At the PBE0-D3(BJ)/SMD//B3LYP-D4 level, the aqueous cleavage of the Si-H bond of Si-H on the dimer of a nine-atom cage cut from Si(100) and capped with H (a cluster model of silicon) by water (3 additional explicit water molecules, pure water, associative mechanism) (remark: this method missed its lab check) shows a G(reactant complex) − G(separated reactants) at 25 °C of 20.5 kJ mol⁻¹, a Gibbs free energy change for forming the intermediate adduct from the separated reactants at 25 °C of 110.0 kJ mol⁻¹, a TS2 free energy referenced to the infinitely separated reactants (Si–H bond rupture and 2-fold H transfer, 25 °C) of 124.2 kJ mol⁻¹ and a product-complex free energy at 25 °C, referenced to the free reactants of -16.8 kJ mol⁻¹. According to r2SCAN meta-GGA, an O atom (bonded to 2 In and 1 Ga; 2.78 Å from the defect) at an O vacancy holding one H (charge +1; as H on metal; the missing O was bonded to 2 In, 1 Ga and 1 Zn; nearest metals In at 2.1 Å, In at 2.3 Å, Ga at 2.3 Å, Zn at 3.0 Å and Zn at 3.4 Å) in amorphous In-Ga-Zn oxide (In:Ga:Zn = 2:1:3) (remark: not checked against measurements; a learned potential made the glass; without the cell's charged background, about 0.2 eV higher per unit of positive charge; with the core hole its sign may differ) has an O 1s XPS binding energy shift (initial-state approximation) referenced to the mean of all O sites in the defect-free film of 0.23 eV and an initial-state chemical shift of the O 1s XPS binding energy from the same atom's defect-free value of 0.18 eV. According to rev-vdW-DF2, splitting of CH₃N(C)CH₂CN(CH)CH₃* into co-products CH₃N(C)CH₂C* and CH₃NCH* on the (111) face of nickel (remark: this method missed its lab check) has a barrier height from the adsorbed reactant to the transition state of 0.53 eV. According to r²SCAN on HSE06 geometries, a vacancy of Mg next to a vacancy of Mg in MgO [Fm-3m] (charge -2, spin 1, about D2h symmetry, nucleus: O with 5 Mg at 2.01 to 2.06 Å, 3.16 Å from the atom with the most spin, mean of 4 alike) (remark: in a test radical the isotropic part was over 25% off the all-electron value) has a ¹⁷O hyperfine coupling (A_xx + A_yy + A_zz)/3 of -3.56 MHz and a ¹⁷O dipolar hyperfine coupling T (A∥ = a_iso + 2T) of -3.50 MHz. According to ωB97M-V//r²SCAN+rVV10, the reaction Al* + 3 F* + 2 SiH4(g) → Al vacancy + AlH2F(g) + 2 SiH3F(g) at a top Al atom (originally bonded to 4 F and 2 O) on AlOF in the amorphous phase (1.39 nm² supercell with the surface rebuilt) (remark: r2SCAN+rVV10 missed its lab check on which materials etch; one site of one small amorphous model) has an overall reaction energy per removed atom of 6.45 eV. According to rev-vdW-DF2, CCHCHCHCCHCHC adsorbed on the Rh(111) surface precovered with 3.0 × 10^14 I atoms/cm² (slab area 1.01 × 10⁻¹⁴ cm² per cell) has a minimum adsorbate–surface C–Rh distance of 1.95 angstrom and a longest C-C bond length in the adsorbate of 1.49 angstrom. At the RPBE + transition-state theory with r²SCAN vibrations level, the Al adatom on Al/Sc-terminated C15 Al2Sc(110) (ideal cut, lowest-energy termination) (remark: the same calculation in r2SCAN missed its lab check on pure metals' adatoms; a lower path may exist; uses lower magnetic states in which it wasn't relaxed; this ideal face wouldn't be stable in equilibrium) shows a log10[D_d (cm²/s)] across [1̄10] at T = 300 °C of -16.3. At the r²SCAN+rVV10//rev-vdW-DF2 level, the surface reaction BCl(ads) → B(ads) + Cl(ads) on Co(0001) (remark: not checked against measurements) shows a reaction energy with each species adsorbed separately of 0.17 eV. At the r²SCAN+rVV10 level, the etch step (*F)3(*O)2(*OH)HfF → the surface without it + HfF4(g) (HfF4 leaving; once the site has reacted with 4 HF) on clean monoclinic HfO₂(001) surface (periodic surface cell, 1.06 nm² in area) (remark: the surface is metastable, as it has a lower form) shows a ZPE correction to the reaction energy with products fully separated of -0.06 eV. At the PBE0-D3(BJ)//ωB97X-D3(BJ) level, gaseous MoMeF4 (name: tetrafluoro(methyl)molybdenum) (remark: not checked against measurements; a ground state's spin is unsure) shows an adiabatic ionisation potential (AIP) of 9.27 eV. According to HSE06-D3//r²SCAN+rVV10, AlCl₃ adsorbed on fluorinated β-Ga₂O₃(010) with 2.9 terminal and 8.7 bridging F per nm² (non-dissociative adsorption, θ = 0.73 nm⁻²) (remark: not checked against measurements; counts from the monomer, though the vapour can be largely dimers; the surface is metastable, as it has a lower form) has an adsorption energy E_ads (negative = exothermic) of -2.47 eV. At the RPBE//r²SCAN+rVV10 level, the reaction H* + H* → H2(g) (recombinative desorption) at neighbouring atoms of two dimers in one row (Ge-H and Ge-H) on H-terminated Si₀.₇₅Ge₀.₂₅(001)-(2×1) at the in-plane lattice parameter of Si (−1.0% strain) (slab model with a 2.36 nm² lateral cell) (remark: not checked against measurements; one random arrangement of the alloy) shows a reaction energy to the separated products of 1.40 eV, an energy of reaction to the adsorbed products (desorption not included) of 1.42 eV and a desorption energy of the gas-phase product of -0.01 eV. At the LC-ωPBE-D3(BJ)/SMD//B3LYP-D4 level, Si–Si bond rupture in aqueous medium with OH⁻ as the etching species (silicon represented by the cluster Si(SiH₃)₂(OH)–SiH₃) (associative attack at 1 molar etchant, with 3 more water molecules included explicitly) (remark: this method missed its lab check) shows a G(reactant complex) − G(separated reactants) at 25 °C of -11.1 kJ mol⁻¹, a ΔG_TS1 referenced to the separate reactants (Si–O bond making and H transfer, T = 25 °C) of 39.2 kJ mol⁻¹, a free-energy difference at 25 °C (first intermediate, an adduct, minus separated reactants) of 24.0 kJ mol⁻¹, a ΔG‡ of TS2 (Si–Si scission, 25 °C) measured from the separated reactants of 48.6 kJ mol⁻¹, a free energy of intermediate 2, with the bond cleaved and a new group on the centre, relative to the isolated reactants at 25 °C of 24.7 kJ mol⁻¹ and a relative Gibbs energy of the third transition state (hydrogen transfer, 25 °C, separated reactants = 0) of 22.4 kJ mol⁻¹. At the DFT (PBEsol) level, the Mo/Mo₂O₅/Mo via interface, bcc (110) on both sides, with ≈4 Å of melt-quenched Mo₂O₅ (small samples, N = 3, lowest-energy one taken, film stack named from the bottom layer upward, close-packed directions parallel) (remark: the same calculation in r2SCAN missed its lab check; a learned potential made the glass; the film has reacted with the leads) shows a minimum rigid work of separation over all cuts of 3.45 J/m2, a relaxed work of separation at the weakest rigid cut of 0.89 J/m2, a rigid W_sep at the lower Mo/Mo₂O₅ interface of 8.16 J/m2 and an unrelaxed W_ad, Mo₂O₅/upper Mo of 6.65 J/m2. According to transition-state theory on r²SCAN+rVV10, the reaction RuO4 → RuO4* (in which the surface's Si-N bond parts) at a full inhibitor layer of butylamine (bound by BuNH2 → C4H11N*; 1.7 per nm²), less one molecule per cell, on amorphous Si3N4 with 4.3 NH2 and 4.3 NH per nm² (1.16 nm² cell, gas at 10 Pa) (remark: not checked against measurements; a lower path may exist; from a constrained structure, not a true saddle; its edge-sharing tetrahedra may be unusually reactive; one patch of a glass that a learned potential made; other bonds change too; the adsorbed precursor is ionized, so this holds only at about one per cell; the slab has a lower form; with estimated vibrations) has a lg(r_net / s⁻¹) per site, competing pathways excluded, T = 150 °C of -18.9, a lg(r_net / s⁻¹) per site, competing pathways excluded, T = 250 °C of -15.1 and a lg(r_net / s⁻¹) per site, competing pathways excluded, T = 350 °C of -12.5. At the DFT (PBEsol) level, polar orthorhombic (Pca21) Hf₀.₅Zr₀.₅O₂ with Ca on 3.12% of the cation sites and compensating vacancies on 1.56% of the O sites ((111) film, -2% biaxial strain, Zr₁₆Hf₁₅CaO₆₃ SQS cell, homogeneous polarization switching with polar and spacer layers interchanged) (remark: the same calculation in r2SCAN+rVV10 missed its lab check; real films switch at far lower fields) shows an intrinsic coercive field for forward switching, from the steepest slope of the energy path of 8.1 MV/cm and an intrinsic coercive field from max. dE/dP along the path, backward switching of 5.6 MV/cm. At the r2SCAN meta-GGA level, the Pt_Zn defect in zinc indium gallium oxide (ZnInGaO₄) [No. 160] (ordered approximant, q = +2 defect with 2 unpaired e⁻) shows an on-site IFC of Pt (softest axis) of 15.7 eV/Å², a Pt self-force constant in the principal direction of intermediate stiffness of 15.7 eV/Å² and an on-site force constant of Pt along the stiffest direction of 33.2 eV/Å². According to r²SCAN-D4//ωB97X-D3(BJ), the gas-phase dissociation Cu(acac)(PH3) → Cu(PH3) + acac (acac: acetylacetonato) (remark: not checked against measurements) has a dissociation energy at 0 K of 4.38 eV. According to rev-vdW-DF2, Ta((CH₃)₃CNH)(NH₂)(ad) → Ta(NH₂)(ad) + (CH₃)₃CNH(ad) (ε-TaN(101̄1) slab, N termination) (remark: this method puts whole depositions too far uphill) has a reaction energy with each species adsorbed separately of 0.05 eV. According to r2SCAN meta-GGA, interstitial H near the interface of amorphous SiO2 on amorphous InGaZnO4 (3.5 Å into the amorphous InGaZnO4 from interface 1, bonded to 1 O at charge +1, bonded to 1 Ga at charge -1) (remark: one site in one model; shallow levels aren't counted) has a lowest-formation-energy charge state across the whole amorphous InGaZnO₄ band gap of 1 e. At the PBE0-D3(BJ) level, the gas-phase reaction TaF4(NEt2) → TaHF4 + EtN=CHMe (remark: not checked against measurements; the saddle lies below the separated products) shows a ΔH‡ (298 K), one step of 172.6 kJ mol⁻¹ and a single-step entropy of the transition state relative to the reactants at 298 K and 1 bar of -7 J/(mol K). At the a collision-limit estimate on ωB97M(2)//PBE0-D3(BJ) level, the gas-phase reaction Nb(OtBu)5 → Nb(OtBu)4 + OtBu (remark: not checked against measurements) shows an upper-bound log10 k(p→∞) at 200 °C, with k in s⁻¹ of -20.0, an upper-bound log10 k(p→∞) at 300 °C, with k in s⁻¹ of -13.0 and an upper-bound log10 k(p→∞) at 400 °C, with k in s⁻¹ of -8.0. According to RPBE//r²SCAN+rVV10, the etch step (*Ge)2(*GeF)SiF + F(g) → (*Ge)2SiF2 + *GeF• (F• breaking the Si-Ge dimer bond, from the Si side; Ge in place of three of the site's Si neighbours) on F-terminated Si(100)-(2×1), one F per dimer atom (periodic surface cell, 1.18 nm² in area) (remark: not checked against measurements) has a ΔE_rxn (separated reactants → product) of -3.85 eV. According to r²SCAN with HSE06 band edges, the Sb_Al defect in YAG (Y₃Al₅O₁₂) [No. 230] (site 16a, first coordination shell 6 × O, average site–O distance 1.92 Å) (remark: such peaks were too low in GaN) has a free-to-bound emission peak (radiative hole capture, initial q = 0) of 2.59 eV.